Computed values

* (100) boundary between ferroelectric domains with polarizations 180° apart in tetragonal BaTiO₃, at -1.5% biaxial strain across the polar axis: DFT (r2SCAN) (remark: the same calculation in r2SCAN+rVV10 missed its lab check) wall thickness 2ξ for a tanh profile 2.2 Å
* MoH2Cp2 adsorbed on Mo(110) precovered with 6.8 O per nm², 1.75 nm² cell: r2SCAN+rVV10//rev-vdW-DF2 (remark: the same calculation in rev-vdW-DF2 missed its lab check on clean surfaces) adsorption energy E_ads (negative = bound) -3.38 eV
* RuCl* → Ru* + Cl* on Ru(0001): RPBE//rev-vdW-DF2 (remark: this method puts whole depositions too far uphill) ΔEr (each adsorbed species calculated separately) 0.21 eV
* an extra Ru atom in amorphous Ta3N5, charge +4, Fermi level at mid-gap, mean over cells' lowest sites: DFT (r2SCAN) (remark: not checked against measurements; a learned potential made the glass; the glass settled further in some cells) solution energy relative to bulk Ru 0.22 eV, E_sol (ref. free Ru atom) -6.05 eV
* amorphous Ta2O5 with 4.7 OH per nm², pyridine adsorbed, 1.27 nm² cell: transition-state theory on rev-vdW-DF2//r2SCAN+rVV10 (remark: not checked against measurements; one patch of a glass that a learned potential made; the slab has a lower form) activation energy for molecular desorption from the Arrhenius equation at 250 °C 1.18 eV, 150 °C rate constant for desorption as the intact molecule, as log10(k/s⁻¹) 2.9, 250 °C rate constant for desorption as the intact molecule, as log10(k/s⁻¹) 5.6, 350 °C rate constant for desorption as the intact molecule, as log10(k/s⁻¹) 7.5, 450 °C rate constant for desorption as the intact molecule, as log10(k/s⁻¹) 8.7
* S replacing Ni at the (101) twin boundary in NiSi with the MnP structure, one solute atom per 1.01 nm²: RPBE (remark: not checked against measurements; the fracture surfaces are metastable) effect of solute on work of separation, per solute atom, Rice-Wang (positive = cohesion-enhancing, negative = embrittling), without solute rearrangement to other surface sites -2.30 eV
* flat-layered hexagonal phase of GaN, with out-of-plane buckling not allowed, clamped to the wurtzite phase's (0001) plane at 0% biaxial strain: r2SCAN+rVV10 effective CN of Ga 3.0, mean bond length at Ga sites 1.836 Å, effective CN of N 3.0, mean bond length at N sites 1.836 Å
* IGZO (P2/m, No. 10), oxygen–zinc divacancy (V_O–V_Zn), with its cations ordered, in its lowest form at each charge: hybrid DFT (HSE06) (remark: not checked against measurements) hydrostatic strain-induced shift in formation energy for charge state q = +2 at ΔV/V = -1.5%, with EF at the valence band maximum 42 meV, hydrostatic strain-induced shift in formation energy for charge state q = +2 at ΔV/V = +1.5%, with EF at the valence band maximum -71 meV, change in defect formation energy at -2% biaxial strain in the (001) plane for charge state +2, with the Fermi level at the VBM 62 meV, change in defect formation energy at +2% biaxial strain in the (001) plane for charge state +2, with the Fermi level at the VBM -163 meV, strain-induced shift in formation energy for charge state q = +2 with EF at the valence band maximum, uniaxial stress along [100], ε = -1% 81 meV, strain-induced shift in formation energy for charge state q = +2 with EF at the valence band maximum, uniaxial stress along [100], ε = +1% -92 meV
* a-InGaZnO (In:Ga:Zn = 4:2:3), In atom (neighbours O at 2.05, 2.12, 2.14, 2.18 and 2.53 Å; nearest metal Zn at 3.13 Å; 2.11 Å from the defect) at an O vacancy (charge +1; the missing O was bonded to 1 In, 1 Ga and 1 Zn; nearest metals Ga at 1.7 Å, Zn at 1.9 Å, In at 2.1 Å, In at 3.2 Å and Ga at 3.3 Å): LAK on r2SCAN geometries (remark: not checked against measurements; a learned potential made the glass; the isotropic part lacks core polarization; this form is never the stable one in HSE06) ¹¹⁵In hyperfine tensor average (Axx + Ayy + Azz)/3 -10.6 MHz, smallest-magnitude principal value of the ¹¹⁵In hyperfine tensor 16.2 MHz, principal ¹¹⁵In hyperfine coupling constant of intermediate magnitude -22.8 MHz, largest-magnitude principal value of the ¹¹⁵In hyperfine tensor -25.3 MHz
* Be/Si co-doped rocksalt AlN with 12.5% Be and 12.5% Si on the cation sites, stress-free, one quasi-random Al36Be6Si6N48 cell: r2SCAN+rVV10 effective CN of Al 5.9, mean bond length at Al sites 2.002 Å, effective CN of Si 5.9, mean bond length at Si sites 1.919 Å, effective CN of Be 3.9, mean bond length at Be sites 1.859 Å
* gas-phase oxidative addition Ru(dmbd)(CO)2 + SiH4 → RuH(SiH3)(dmbd)(CO)2, dmbd: 2,3-dimethylbutadiene: ωB97X-D3(BJ) (remark: the bond is only partly broken in the product) ΔSr(T = 298 K, P = 1 bar) -162.1 J/(mol K), ZPE correction to ΔH_rxn 10.5 kJ mol⁻¹
* gaseous HfO(OH)⁺, singlet, cation of: hydroxooxohafnium: ωB97X-D3(BJ) ω_1 (harmonic, 6 modes in ascending order) 231 cm⁻¹, ω_2 (harmonic, 6 modes in ascending order) 536 cm⁻¹, ω_3 (harmonic, 6 modes in ascending order) 604 cm⁻¹, ω_4 (harmonic, 6 modes in ascending order) 766 cm⁻¹, ω_5 (harmonic, 6 modes in ascending order) 1024 cm⁻¹, ω_6 (harmonic, 6 modes in ascending order) 3885 cm⁻¹
* hydrogenated amorphous carbon (a-C:H) with 36% H (modelled as C96H54), one He atom, at one cell's bottleneck, in a ring of 26 C atoms, centred 1.47 Å from the nearest atom of the undisturbed glass, closest contact He to H 1.81 Å, at the transition state: r2SCAN+rVV10 (remark: the glass is a bond-switching model) harmonic vibrational frequency of the guest's highest mode with the glass atoms frozen 570 cm⁻¹, 2nd highest harmonic vibrational wavenumber of the guest in the rigid glass 390 cm⁻¹
* Ge + In system (two neutral atoms in free space), lowest electronic state found, positive if the In end is positive: scalar-relativistic r2SCAN electric dipole moment μ(r = 2.4 Å) 1.19 D
* a-InGaZnO (In:Ga:Zn = 1:4:1), O atom (bonded to 1 In, 2 Ga and 1 Zn at 1.88 to 2.41 Å), defect-free, quenched sample 1: HSE06 on r2SCAN geometries (remark: such values missed their lab check; a learned potential made the glass) ¹⁷O quadrupolar coupling constant C_Q -3.67 MHz
* TiCl4 adsorbed on TiN(111), with a full layer of O in the places of the next N, and H on one O in three, coverage 1.08 per nm², intact: RPA@PBEsol//r2SCAN+rVV10 (remark: not checked against measurements; an idealized termination) adsorption energy (negative if bound) -0.66 eV